Simulation summary

Compound, System, Theory, Remark, Result
Al on In's site near the interface of amorphous Al2O3 on bixbyite In2O3(001), 6.6 Å into the bixbyite In2O3 from interface 1, TASK, one site in one model; a metastable level in HSE06; the same calculation in HSE06 missed its lab check, +2/+1 transition level above the VBM of bixbyite In₂O₃ 0.16 eV
hydroxylated monoclinic ZrO₂ (1̄11) surface with a bridging OH density of 4.5 nm⁻², "MoCl5 adsorbed on a full inhibitor layer of acetic acid (bound by AcOH + OH* → C2H3O2* + H2O; 4.5 per nm²), less one molecule per cell,, 1.33 nm² cell", transition-state theory on r2SCAN+rVV10, not checked against measurements; with estimated vibrations, Arrhenius parameter Ea of molecular desorption at 400 °C 0.86 eV; log10 of the prefactor of molecular desorption in s⁻¹ at 400 °C 17.8; log10(k_des/s⁻¹) for molecular desorption at 250 °C 9.4; log10(k_des/s⁻¹) for molecular desorption at 400 °C 11.3; log10(k_des/s⁻¹) for molecular desorption at 550 °C 12.5
m-HfO₂, "hafnium vacancy (VHf), net spin 1 μB at charge -3 and 0 μB at charge -4", HSE06, one charge is never the lowest (negative U); such values missed their lab check, "lattice relaxation energy in charge state -3, starting from the relaxed structure of charge state -4 1.26 eV; Huang–Rhys factor in charge state -3, starting from the geometry of charge state -4 38; 1D effective phonon energy ħΩ, charge -3, -3/-4 CCD 28 meV; lattice relaxation energy in charge state -4, starting from the relaxed structure of charge state -3 1.66 eV; Huang–Rhys factor in charge state -4, starting from the geometry of charge state -3 50; 1D effective phonon energy ħΩ, charge -4, -3/-4 CCD 30 meV"
the aqueous cleavage of the Si-H bond of Si(GeH3)3-H (a cluster model of SiGe) by F⁻, "3 further explicit waters, etchant at 1 mol/L, associative path", ωB97M-V/C-PCM//B3LYP-D4, this method missed its lab check; the change with temperature is unreliable, "log10 k (Eyring, per bond, k in s⁻¹, 80 °C, 1 M etchant) -7.1"
the reaction CH2C(CH2)NH2* → CH2C(CH2)NH* + H* on Al-terminated θ-CuAl2(001), -, harmonic transition-state theory on optB88-vdW//rev-vdW-DF2, the same calculation in rev-vdW-DF2 missed its lab check on barriers, "200 °C forward rate constant, log10(k/s⁻¹) 3.8; 300 °C forward rate constant, log10(k/s⁻¹) 5.3; 400 °C forward rate constant, log10(k/s⁻¹) 6.3"
gaseous SiHBr2, name: dibromosilyl radical, binary-encounter-Bethe (BEB) theory on Hartree-Fock orbitals with an ωB97M-V threshold, not checked against measurements, total electron-impact ionization cross section at 70 eV 11.3 Å²; total electron-impact ionization cross section at 100 eV 10.5 Å²; total electron-impact ionization cross section at 200 eV 7.76 Å²; total electron-impact ionization cross section at 500 eV 4.31 Å²; total electron-impact ionization cross section at 1000 eV 2.55 Å²
CCHCCHC* → CCHC* + CHC* on Ni(111), -, optB88-vdW//rev-vdW-DF2, not checked against measurements, energy of reaction with all species adsorbed separately 0.52 eV
reaction ScCp2Cl(g) + 4 AlH3(N(CH3)3)(g) → Al3Sc(s) + AlCl(g) + 2 CpH(g) + 4 N(CH3)3(g) + 5 H2(g), -, rev-vdW-DF2, "this method missed its lab check, putting depositions too far uphill", "electronic reaction energy ΔEr 2.90 eV; ΔrG at 200 °C, pi = 1 bar for every gas -1.51 eV; ΔrG at 300 °C, pi = 1 bar for every gas -2.38 eV; ΔrG at 400 °C, pi = 1 bar for every gas -3.26 eV"
"anion dissociation (TiHF₂⁻ → TiHF⁻ + F, gas phase)", -, ωB97M-V//ωB97X-D3(BJ), not checked against measurements; a ground state's spin is unsure; spin-contaminated, ΔE of dissociation at 0 K 6.79 eV
gaseous TiHF2⁻, "triplet, anion of: difluorohydridotitanium", ωB97X-D3(BJ), -, zero-point energy 0.202 eV
the reaction Zn(C2H5)(acac)* → Zn(C2H5)* + acac* on Ir(111), acac: acetylacetonate, rev-vdW-DF2, this method missed its lab check, "ETS − EIS, with the adsorbed reactant as initial state 0.57 eV; TS energy vs. gas-phase reactant -1.99 eV"
α-cristobalite SiO2(101) with 4.9 Si-CH3 per nm², -, r2SCAN on r2SCAN+rVV10 geometries, -, surface-normal component of the clamped-ion dielectric tensor at the center of a thin slab 2.2
gaseous Co(SiCl3)(CO), name: carbonyl(trichlorosilyl)cobalt, ωB97M-V//ωB97X-D3(BJ), spin-contaminated, change in cation energy upon geometry optimization from the neutral structure (cation rearranges) -1.57 eV; ΔE for anion relaxation from the neutral equilibrium structure -0.44 eV
GaMe3 adsorbed on bare MgO(100), "coverage 0.71 per nm², intact", RPBE-D3//r2SCAN+rVV10, not checked against measurements, adsorbate binding energy Eb (more negative = stronger binding) -1.38 eV
amorphous Si₃N₄ with 4.3×10¹⁴ cm⁻² NH₂ and 4.3×10¹⁴ cm⁻² NH, "reaction NH2* + phenol → OPh* + NH3, 1.16 nm² cell", r2SCAN+rVV10, this method missed its lab check on barriers; its edge-sharing tetrahedra may be unusually reactive; one patch of a glass that a learned potential made; the slab has a lower form, activation energy from the adsorbed state 1.25 eV; ΔETS (vs. separated reactants) 0.14 eV
L21 LuCu₂In, r2SCAN structure, PBEsol + Boltzmann transport with a constant mean free path, not checked against measurements, "transverse ordinary magnetoresistance Δρ/ρ0 (three-axis mean, B × mean free path = 100 T·nm) 1.4 %; transverse ordinary magnetoresistance Δρ/ρ0 (three-axis mean, B × mean free path = 1000 T·nm) 47 %; orbital LMR at B × MFP = 100 T nm (mean of three axes) 0.83 %; orbital LMR at B × MFP = 1000 T nm (mean of three axes) 15 %"
CH₂CC* ⟶ CHCC* + H* at the Ni-terminated (100) facet of δ-phase Ni₂Si (lattice constants b < a < c), -, RPBE//rev-vdW-DF2, not checked against measurements, energy of reaction with all species adsorbed separately 0.45 eV
bare Ru(0001), "one impact of a neutral 25 eV Ar atom, incident along the normal, aimed at a point 0.1 Å from the middle of the widest gap between the top atoms, on a line that passes 1.46 Å from Ru at the top and 1.58 Å from Ru at the top, slab at 0 K, at the moment of the greatest force on the projectile", r2SCAN molecular dynamics, "one trajectory, not a mean", force on the incident particle 25.1 eV/Å; instantaneous distance of the projectile from the nearest ruthenium atom 1.73 angstrom; instantaneous penetration depth of the projectile from the topmost host atom (negative above it) -0.78 angstrom; kinetic energy of the projectile 8.81 eV
the gas-phase dissociative ionization e⁻ + GeBr2I → GeBrI + Br⁺ + 2 e⁻, -, r2SCAN-D4//ωB97X-D3(BJ), not checked against measurements, thermochemical threshold at 0 K 13.61 eV
substitutional Sb at a site 4.6 Å below the W(100) surface, -, BEEF-vdW on rescaled rev-vdW-DF2 geometries, the same calculation in rev-vdW-DF2 missed its lab check on pure metals, formation energy of substitutional Sb at the W site relative to SbH₃(g) − 3/2 H₂(g) and W(s) 1.23 eV
Al₂SiO₅-covered GaN(0001), O atom (bonded to 3 Al at 1.78 to 1.81 Å; 5.2 Å into the amorphous Al2SiO5 from the interface at the N face (000-1) of GaN) in a stack, r2SCAN ΔSCF on HSE06 geometries, atoms' shifts narrowly missed their lab check; one small model of the interface, O 1s binding energy shift relative to the average inside the amorphous Al₂SiO₅ -0.10 eV
"amorphous mixed oxide of indium, gallium and zinc in the atomic proportions 10:1:1", "O atom (bonded to 4 In; 2.78 Å from the defect) at interstitial H (charge -1; as H on metal; nearest metals In at 1.8 Å, In at 2.1 Å, In at 2.9 Å, In at 2.9 Å and In at 3.2 Å)", HSE06 on r2SCAN geometries, such values missed their lab check; a learned potential made the glass; usually not the lowest form at this charge, oxygen-17 quadrupolar coupling C_Q -1.91 MHz
gas-phase bond fission of NbO₂Cl yielding NbOCl + O, -, CCSD(T)//ωB97X-D3(BJ), not checked against measurements; some of this molecule's thresholds have a large triples correction, bond cleavage energy at 0 K 6.88 eV
initially unpassivated RuAl(110) with oxygen adsorbed to an areal density of 23.9 atoms/nm², "removal of one surface atom as Ru(g), 1.00 nm² cell", r2SCAN+rVV10, "not checked against measurements; a rebuilt layer, which a real surface needn't reach; an upper bound; r2SCAN+rVV10's magnetism here may be an artefact", "E_removal (easiest site found, any ligands from the surface) 8.21 eV"
gas-phase dissociation Mo(cod)(CO)3⁺ → Mo(CO)3 + cod⁺, "cod: 1,5-cyclooctadiene", ωB97M-V//ωB97X-D3(BJ), not checked against measurements; far from the other functionals, ΔE of dissociation at 0 K 4.25 eV
a Si dangling bond (backed by three C) near the interface of SiO2 on 4H-SiC(1-100), "0.2 Å into the 4H-SiC from interface 1, total charge 0, reaction: Si• + H2 → Si-H + H", r²SCAN, one path at one site in one model; a doubtful saddle; no saddle lies above both ends; the same calculation in HSE06 missed its lab check, "TS energy referenced to the separated reactants, neutral dangling bond and gas-phase H₂ 0.89 eV"
"a-SiOC (9 at.% C, H-free, Si₄₂C₁₀O₆₄ supercell)", "reaction Si-C + H2 → Si-H + H-C of one molecule with one Si-C bond, at one 2.05 Å bond picked for a low transition state, with the attacked Si bonded to 2 O and 2 C, and the leaving C to 4 Si at angles of 100°, 101° and 113° to the bond, with the molecule beside it, before it reacts", r2SCAN+rVV10, the glass is a bond-switching model, r(Si_attacked–C_leaving) 2.05 angstrom; internuclear distance r between the target silicon and the molecule's hydrogen atom that attacks it 3.88 angstrom; H–H separation between the attacking and transferring atoms of the molecule 0.75 angstrom; d(C_leaving–H_transferred) 4.37 angstrom
gas-phase reaction e + SiClBrI₂ → SiClBrI + I⁺ + 2e, -, r2SCAN-D4//ωB97X-D3(BJ), not checked against measurements, thermochemical threshold at 0 K 13.19 eV
In-Zn-O in the amorphous phase (In:Zn at. ratio 1:1), "In atom (bonded to 5 O; to 6 O without the defect; 2.46 Å from the defect) at an O vacancy holding one H (charge -1; as H on metal; the missing O was bonded to 3 In and 1 Zn; nearest metals In at 1.7 Å, In at 2.3 Å, In at 2.5 Å, In at 2.5 Å and Zn at 3.5 Å)", r²SCAN, "such values missed their lab check, which had only other elements; a learned potential made the glass; it may ionize in a larger cell; metals trap two of the electrons, and in HSE06 such forms are almost never as stable as charge +1", nuclear quadrupole interaction constant C_Q(¹¹⁵In) -163 MHz; electric-field-gradient (EFG) asymmetry η 0.54
gas-phase reaction BMeF2 → BF2 + Me, -, PBE0-D3(BJ), not checked against measurements, "BDE_298 448.7 kJ mol⁻¹; ΔS(298 K, 1 bar) for the reaction 152 J/(mol K)"
elementary step SiBr₂I₂* + * → SiBrI₂* + Br* on C54-TiSi₂(111) with Si termination, -, optB88-vdW//rev-vdW-DF2, "the same calculation in rev-vdW-DF2 missed its lab check; the path may rise further; only an estimate, as no saddle converged; further bonds break past the saddle", "ETS − EIS, with the adsorbed reactant as initial state 0.29 eV; TS energy vs. gas-phase reactant -0.47 eV"
beryllium–molybdenum neutral-atom pair in isolation, lowest electronic state found, scalar-relativistic r2SCAN, -, E(HOMO) at a distance of 0.35 Å -4.58 eV; E(HOMO) at a distance of 0.4 Å -4.67 eV; E(HOMO) at a distance of 0.45 Å -4.86 eV; E(HOMO) at a distance of 0.5 Å -4.91 eV; E(HOMO) at a distance of 0.6 Å -4.41 eV; E(HOMO) at a distance of 0.7 Å -4.21 eV